formula  space group  functional  calculated band gap with SOC [eV]
SnRhCa2Ge  C2/m, No. 12  DFT (r2SCAN)  0.00
Zn4Au3CuSr2  P-4m2, No. 115  DFT (r2SCAN)  0.00